cyclic C(C(C)(CH3))CHCHC(CH)CHCH adsorbed on Ru(10-11)
functional: optB88-vdW//rev-vdW-DF2
remark: the same calculation in rev-vdW-DF2 missed its lab check
formation energy ΔE_f with respect to gaseous CH4 and H2: 7.59 eV

CH2CNCH2 on Al/Rh-terminated RhAl(110)
functional: rev-vdW-DF2
remark: this method missed its lab check
reaction energy to form it from the gases CH4, NH3 and H2: 3.79 eV

adsorbed H atom on CO-precovered Rh(111), CO precoverage 5.7 × 10¹⁴ cm⁻², 1.57 nm² cell
functional: rev-vdW-DF2
remark: this method missed its lab check on clean surfaces
formation energy w.r.t. H2 gas: -0.57 eV

a Si vacancy near the interface of SiO2 on Si(001) (model 3), 2.0 Å into the Si from interface 2, at a site bonded to 4 Si, Fermi level at the VBM of Si, against Si
functional: HISS
remark: one site in one model; the defect moves or rebonds away from this site; includes a wider rearrangement of the stack; not converged with the cell's size; not checked against measurements
E_form(q = 0): 2.60 eV
E_form(q = -1): 4.40 eV

Cu(acac) adsorbed on Cu(111), acac: acetylacetonate
functional: optB88-vdW//rev-vdW-DF2
remark: the same calculation in rev-vdW-DF2 missed its lab check
ΔE_form (ref. Cu(s), CH4(g), H2O(g), H2(g)): 4.98 eV

an interstitial O2 molecule in amorphous In-Zn oxide (In:Zn = 1:5), mean over sites beside voids, Fermi level at the conduction band minimum, against O2 gas
functional: DFT-r2SCAN
remark: a learned potential made the glass; not checked against measurements, and a related check on crystals missed; without dispersion; the sites that gave a value needn't be typical
E_form, charge state 0: 1.01 eV

SiClCH3* on Si-terminated PtSi(011) (setting with b < a < c)
functional: rev-vdW-DF2
remark: this method missed its lab check
ΔE_form (ref. CH4(g), SiH4(g), HCl(g), H2(g)): -1.31 eV

BN adsorbed on Ru/Si-terminated CsCl-type RuSi(110)
functional: RPBE//rev-vdW-DF2
remark: the same calculation in rev-vdW-DF2 missed its lab check; the surface itself rearranges
reaction energy to form it from the gases BH3, NH3 and H2: 0.36 eV

O interstitial in amorphous In-Ga-O (In:Ga = 1:2), at a site where it rests at charge 0 as a peroxide ion, with O bonded to Ga at 1.93 Å, In at 2.58 Å, and O bonded to In at 2.09 Å, In at 2.22 Å, Fermi level at the conduction band minimum, against ½O2
functional: DFT-HSE06
remark: a learned potential made the glass; not checked against measurements, and a related check on crystals missed; one site in one model
E_form, charge state 0: 0.80 eV
E_form, charge state -2: -1.25 eV

O vacancy in the vicinity of the a-InGaZnO4/a-SiO2 interface (model no. 2), 5.7 Å into the amorphous SiO2 from interface 2, at a site bonded to 2 Si, Fermi level at the VBM of amorphous InGaZnO4, against O2 molecules
functional: HISS
remark: one site in one model; not checked against measurements
E_form(q = +2): 0.00 eV
E_form(q = 0): 6.15 eV

interstitial oxygen in amorphous indium gallium zinc oxide (In:Ga:Zn = 1:3:6), mean over 4 sites with 1 Ga + 3 Zn around the defect's anion, Fermi level at the conduction band minimum, against ½O2
functional: DFT-HSE06
remark: a learned potential made the glass; not checked against measurements, and a related check on crystals missed
E_form, charge state -2: -1.26 eV

CHCH2CH2C/Ir(111)
functional: r²SCAN+rVV10//rev-vdW-DF2
remark: the same calculation in rev-vdW-DF2 missed its lab check
formation energy ΔE_f with respect to gaseous CH4 and H2: 2.99 eV

F on O's site in amorphous Ga2O3, at an O site originally bonded to Ga at 1.85 Å, Ga at 1.85 Å, Ga at 1.96 Å, Fermi level at the conduction band minimum, against ½F2 and ½O2
functional: HSE06 (relaxed in HSE06)
remark: a learned potential made the glass; not checked against measurements; one site in one model
E_form, charge state +1: -0.31 eV

CHCC/Co(0001)
functional: RPBE//rev-vdW-DF2
remark: the same calculation in rev-vdW-DF2 missed its lab check
formation energy ΔE_f with respect to gaseous CH4 and H2: 5.47 eV

O2 interstitial in amorphous InGaZnO4, at a site beside a void where it rests at charge 0 as a triplet O2 molecule, with O bonded to no metal, and O bonded to no metal, Fermi level at the conduction band minimum, against O2 gas
functional: DD-PBE0
remark: a learned potential made the glass; not checked against measurements, and a related check on crystals missed; without dispersion; one site in one model
E_form, charge state -1: -0.22 eV
E_form, charge state -2: -0.86 eV

SiHF2 on Ni/Si-terminated NiSi(111)
functional: optB88-vdW//rev-vdW-DF2
remark: the same calculation in rev-vdW-DF2 missed its lab check
reaction energy to form it from the gases HF, SiH4 and H2: -3.42 eV

PH adsorbed on Al/Co-terminated CoAl(110)
functional: optB88-vdW//rev-vdW-DF2
remark: the same calculation in rev-vdW-DF2 missed its lab check
formation energy ΔE_f with respect to gaseous PH3 and H2: -1.50 eV

Ti(HI)NI3 on N/Ti-terminated TiN(100)
functional: rev-vdW-DF2
remark: this method missed its lab check
ΔE_form (ref. Ti(s), HI(g), NH3(g), H2(g)): -6.83 eV

O vacancy near the interface in HfO2/SiO2/Si(001), 2.1 Å into the amorphous SiO2 from interface 2, the first interface of SiO2 with HfO2, at a site bonded to 2 Si, Fermi level at the VBM of Si, against O2 molecules
functional: DFT-r2SCAN
remark: one site in one model; not checked against measurements
E_form(q = 0): 5.29 eV

cyclo[CCHCH2CH2CHCHCHCH] adsorbed on Si-terminated IrSi(011) (axes b < a < c)
functional: r²SCAN+rVV10//rev-vdW-DF2
remark: the same calculation in rev-vdW-DF2 missed its lab check
formation energy ΔE_f with respect to gaseous CH4 and H2: 8.77 eV

interstitial O2 in a-InGaZnO with In:Ga:Zn = 3:2:1, at a site beside a void where it rests at charge 0 as a triplet O2 molecule, with O bonded to In at 2.50 Å, and O bonded to no metal, Fermi level at the conduction band minimum, against O2 gas
functional: DFT-r2SCAN
remark: a learned potential made the glass; not checked against measurements, and a related check on crystals missed; without dispersion; one site in one model
E_form, charge state 0: 1.24 eV
E_form, charge state -1: 0.33 eV
E_form, charge state -2: 0.08 eV

interstitially incorporated N2 molecule in amorphous indium-zinc oxide (In:Zn molar ratio of 1:3), at a site beside a void where it rests at charge 0 as an N2 molecule, with N bonded to no metal, and N bonded to Zn at 2.26 Å, Fermi level at the conduction band minimum, against N2 gas
functional: DD-PBE0
remark: a learned potential made the glass; not checked against measurements; without dispersion; one site in one model; includes a lasting rearrangement of the glass
E_form, charge state 0: 2.23 eV

Mo((CH3)3CN)2 adsorbed on Mo(111)
functional: RPBE//rev-vdW-DF2
remark: the same calculation in rev-vdW-DF2 missed its lab check
ΔE_form (ref. Mo(s), CH4(g), NH3(g), H2(g)): 5.86 eV

N(CH3)2 adsorbed on Si-terminated NbSi2(10-12)
functional: RPBE//rev-vdW-DF2
remark: the same calculation in rev-vdW-DF2 missed its lab check
reaction energy to form it from the gases CH4, NH3 and H2: 1.75 eV

chlorine substituting for oxygen in amorphous indium gallium zinc oxide (In:Ga:Zn = 1:1:2), at an O site originally bonded to Zn at 1.97 Å, Zn at 2.07 Å, In at 2.13 Å, In at 2.29 Å, Fermi level at the conduction band minimum, against ½Cl2 and ½O2
functional: DD-PBE0
remark: a learned potential made the glass; not checked against measurements; one site in one model
E_form, charge state +1: 2.10 eV

BCl adsorbed on W(110)
functional: optB88-vdW//rev-vdW-DF2
remark: the same calculation in rev-vdW-DF2 missed its lab check
reaction energy to form it from the gases BH3, HCl and H2: -2.52 eV

Al(CH3)2Cp adsorbed on Al-terminated Al3Ta(110)
functional: RPBE//rev-vdW-DF2
remark: the same calculation in rev-vdW-DF2 missed its lab check; some starts fell apart, so it may be short-lived
formation energy (against Al(CH3)2Cp(g)): -0.17 eV
ΔE_f (vs. Al(s), CH4(g), H2(g)): 7.64 eV

peroxide defect formed by hole self-trapping (charge state +2) in amorphous In-Ga-Zn-O (In:Ga:Zn = 2:1:2), on atoms within a few Å of an O site at the top of the valence band, originally bonded to Zn at 1.98 Å, In at 2.13 Å, In at 2.14 Å, Fermi level at the conduction band minimum, against the perfect film
functional: HISS
remark: a learned potential made the glass; not checked against measurements, and a related check on crystals missed; one site in one model
E_form, charge state +2: 3.03 eV

CCCCC adsorbed on δ-Ni2Si(100) (b < a < c setting) with Ni termination
functional: optB88-vdW//rev-vdW-DF2
remark: the same calculation in rev-vdW-DF2 missed its lab check
formation energy ΔE_f with respect to gaseous CH4 and H2: 9.70 eV

interstitial fluorine in amorphous indium gallium zinc oxide (In:Ga:Zn = 1:2:1), at a site where it rests at charge -1 as a fluoride ion, with F bonded to Ga at 2.18 Å, In at 2.19 Å, Zn at 2.49 Å, Fermi level at the conduction band minimum, against ½F2
functional: DFT-HSE06
remark: a learned potential made the glass; not checked against measurements; one site in one model
E_form, charge state -1: -3.03 eV

Mo(cyclo[CCHCHCHCHCH])(C6H6) adsorbed on Si-terminated Mo5Si3(110)
functional: RPBE//rev-vdW-DF2
remark: the same calculation in rev-vdW-DF2 missed its lab check
ΔE_f (vs. Mo(s), CH4(g), H2(g)): 15.00 eV

interstitial F in amorphous In-Ga-Zn oxide (In:Ga:Zn = 3:1:2), at a site where it rests at charge -1 as a fluoride ion, with F bonded to Ga at 2.22 Å, In at 2.28 Å, In at 2.44 Å, Fermi level at the conduction band minimum, against ½F2
functional: DFT-r2SCAN
remark: a learned potential made the glass; not checked against measurements; one site in one model; includes a lasting rearrangement of the glass
E_form, charge state -1: -3.39 eV